monoclinic Cl2O2Pb2Zn (C2/m) / LDA / electron effective mass m* 0.42 m_e
monoclinic gallium aluminum nitride GaAlN2 (Cm) / r2SCAN / electron effective mass m* 0.25 m_e